Computed values

Compound  Space group  Case  Method  Remark  Result
Co<sub>5</sub>Ag<sub>2</sub>Cu  P3m1  cadmium at the silver position (CdAg) (next to 6 Ag and 6 Co), 25% Cd-doped  HSE06 hybrid DFT  doubtful: the cell isn't fully relaxed  near-Fermi-level density of states (DOS, window half-width ≈ 0.4 eV) 0.250 states/eV per atom; near-E<sub>F</sub> spin polarization -9.99 %; total spin magnetic moment of the cell 20.61 μB; max. atomic spin moment m<sub>s</sub> 2.265 μB
A15 V<sub>3</sub>Co  -  platinum at the cobalt position (Pt<sub>Co</sub>), 1 of 8 replaced  DFT-LDA  -  near-Fermi-level density of states (DOS, window half-width ≈ 0.4 eV) 1.128 states/eV per atom
tetragonal YC<sub>2</sub>  -  -  r²SCAN+D3(BJ)  -  near-Fermi-level density of states (DOS, window half-width ≈ 0.4 eV) 0.246 states/eV per atom
InNiO<sub>3</sub>  Pnma  -  HSE06 hybrid DFT  -  near-Fermi-level density of states (DOS, window half-width ≈ 0.4 eV) 0.096 states/eV per atom; near-E<sub>F</sub> spin polarization 100 %; max. atomic spin moment m<sub>s</sub> 1.163 μB
ordered CoAs<sub>0.25</sub>Sb<sub>0.75</sub>  Pmm2  gallium at the antimony position (GaSb) (site 2 of 3), 1 of 12 replaced  HSE06 hybrid DFT  -  near-Fermi-level density of states (DOS, window half-width ≈ 0.4 eV) 0.449 states/eV per atom
NbCo4Ni  F-43m  Hf substituting for Nb, 1 in 4  DFT (PBEsol)  -  near-Fermi-level density of states (DOS, window half-width ≈ 0.4 eV) 1.446 states/eV per atom; near-E<sub>F</sub> spin polarization -55.96 %; max. atomic spin moment m<sub>s</sub> 1.091 μB
ScCu4Sn  F-43m  Zn substituting for Cu, 1 in 16  r2SCAN meta-GGA  -  near-Fermi-level density of states (DOS, window half-width ≈ 0.4 eV) 0.577 states/eV per atom
Li<sub>2</sub>CdGe  Fm-3m  neutral germanium vacancy (VGe), supercell of 32 atoms  LAK  doubtful  near-Fermi-level density of states (DOS, window half-width ≈ 0.4 eV) 0.262 states/eV per atom
LaCdGa<sub>2</sub>Al<sub>4</sub>  P4/mmm  -  r2SCAN meta-GGA  -  near-Fermi-level density of states (DOS, window half-width ≈ 0.4 eV) 0.336 states/eV per atom
ordered Hf<sub>0.5</sub>Zr<sub>1.5</sub>Pd  P4mm  indium at the palladium position (InPd) (next to 8 Zr), 1 of 8 replaced  r2SCAN meta-GGA  -  near-Fermi-level density of states (DOS, window half-width ≈ 0.4 eV) 0.669 states/eV per atom
Y2RhGa6  P-3  neutral Rh-on-Y antisite, 27-atom cell  DFT (PBEsol)  -  near-Fermi-level density of states (DOS, window half-width ≈ 0.4 eV) 0.471 states/eV per atom
luzonite Cu<sub>3</sub>AsS<sub>4</sub>  -  gallium at the arsenic position (GaAs), 1 of 5 replaced  SOGGA  -  near-Fermi-level density of states (DOS, window half-width ≈ 0.4 eV) 0.369 states/eV per atom
Zr3O  R-3c  -  optB88-vdW  -  near-Fermi-level density of states (DOS, window half-width ≈ 0.4 eV) 0.638 states/eV per atom
Pd<sub>3</sub>Au<sub>4</sub>AgSn<sub>8</sub>  P-3m1  -  BEEF-vdW  -  near-Fermi-level density of states (DOS, window half-width ≈ 0.4 eV) 0.375 states/eV per atom
MoAl5  P6322  Be substituting for Al (site 1 of 3), 1 in 40  HSE12s  -  near-Fermi-level density of states (DOS, window half-width ≈ 0.4 eV) 0.151 states/eV per atom
UVC<sub>2</sub>  Pnma  -  PBEsol+SOC  doubtful: the average over energy may be far from the value at the Fermi level itself, and can even change the other way  near-Fermi-level density of states (DOS, window half-width ≈ 0.4 eV) 1.125 states/eV per atom